First-principles data

[r2SCAN+rVV10] BiInSe3 in Cmc21: formation energy from the elements = -0.54 eV atom⁻¹
[r2SCAN+rVV10] I5InSn2 in I4/mcm: net spin moment = 0.00 μB/atom
[r²SCAN] Fe3CoP2 in Amm2: mean atomic volume = 10.9 A^3/atom
[r²SCAN] LuIrSi in Pnma: net spin moment = 0.00 μB/atom